Computed values

r²SCAN+rVV10 gives CdIn2SnAs4 in I-42m an atomic volume of 28.1 Å³/atom. r²SCAN gives the (111) surface of DyCoSi2 in Cmcm (no spin) a surface energy σ of 1.65 J m⁻². r²SCAN gives Ca2Nb2O7 in Fd-3m a self-trapped hole level depth of 1.17 eV and a hole self-trapping energy of 0.424 eV. r²SCAN gives BaPb3Bi in R3m a bulk modulus B0 of 26 GPa. BEEF-vdW, on RPBE's structures predicts that the (101) surface of SrAg in Pnma has an energy of adsorption Ead of oxygen at the BEEF-vdW level of -2.68 eV, an E_ads of OOH (BEEF-vdW) of 1.16 eV and a BEEF-vdW adsorption energy difference E_ads(O) − E_ads(OOH) of -3.85 eV. r²SCAN predicts that LiBaN in Pnma (remark: no self-trapped carrier was found) has a hole self-trapping energy of 0.00 eV. r²SCAN predicts that Hf2TiN in R-3m has a ⟨γ⟩_Wulff of 1.849 J m⁻², a fractional area of the dominant set of symmetry-equivalent faces on the Wulff polyhedron of 52 %, a flatness of the crystal's equilibrium form of 1, an elongation of the Wulff polyhedron of 1.05, a sphericity of the Wulff shape of 0.92 and a ΔEf (5 nm particle) of -0.688 eV per atom. r²SCAN+rVV10 gives CaZnSe2 in P-4m2 a lowest hole effective mass in any crystal direction of 1.48 m_0, a maximum eigenvalue of the hole effective-mass tensor of 2.85 m_0, an energy separation between the VBM and the opposite-spin valence band edge of 0.00 eV and a vertical energy spacing from the valence band edge to the next band below of 0.00 eV. r²SCAN predicts that the (010) surface of ScGeSi in Cmcm has a surface energy σ of 0.93 J m⁻². r²SCAN predicts that Li2Pd5Si in Pbam has an atomic volume of 13.5 Å³/atom. the study of doping limits (r²SCAN, against HSE06's band edges) predicts that β-Ag2MoO4 has a depth of the n-type pinning level below the bottom of the conduction band of 1.65 eV. r²SCAN gives OsNb15N16 in Fmm2 a total magnetic moment per atom of 0.00 μ_B/atom. the study of a defect (r²SCAN, against HSE06's band edges) predicts that a Ti_Ge center in pyrite-type GeN2 in Pa-3 has a defect formation energy E_f (EF at midgap, most favorable chemical potentials) of 1.14 eV. HSE06 gives gamma-CuI a calculated Eg^dir of 2.67 eV and a calculated band gap in the presence of spin-orbit coupling of 2.44 eV. Measurements on it find a band gap of 2.95 eV (sphalerite, 298 K, direct) and a band gap of 3.0 eV. r²SCAN gives Ca2Cu3AlGe4 in P-4m2 an E_f of -0.42 eV per atom. derived from HSE06, and from the study of self-trapping (r²SCAN+rVV10, with the carrier's self-interaction removed), with any spin-orbit correction gives LiZnPS4 in I-4 a calculated separation of the self-trapped hole level from the CBM (any SOC correction included in the gap) of 3.08 eV.